Simulation summary

Compound; Case; Functional; Remark; Result
amorphous indium-gallium oxide (1:1 In:Ga); "O atom (bonded to 2 In and 1 Ga; 3.20 Å from the defect) at interstitial H (charge +1; as a hydroxyl; nearest metals In at 2.6 Å, In at 2.6 Å, In at 3.0 Å, In at 3.4 Å and In at 3.4 Å)"; DFT-r2SCAN; "not checked against measurements; a learned potential made the glass; without the cell's charged background, about 0.2 eV higher per unit of positive charge; with the core hole its sign may differ"; "initial-state O 1s core-level binding energy shift relative to the O average in the defect-free film -0.05 eV; initial-state O 1s core-level binding energy shift relative to the same atom in the defect-free structure 0.12 eV"
clean Mo(110) surface after addition of 1.2 F/nm²; recoil ejection of F from the surface, 5.442 eV F recoil perpendicular to and away from the surface, outermost site, 3 F–Mo surface bonds, cell area 0.84 nm², 0 K, one run; r²SCAN molecular dynamics; the fragment may still share charge with the slab where its flight was stopped; "peak restoring force on F 2.42 eV/Å; vertical rise Δz of F at maximum force 0.54 Å; zenith angle of the direction of travel as the ejected F clears the surface 5 °; E_∥ of F as it clears the surface 0.01 eV; total kinetic energy of the slab atoms at the moment the F comes clear 0.11 eV; maximum displacement magnitude among slab atoms when the F recoil has just cleared the surface 0.14 Å"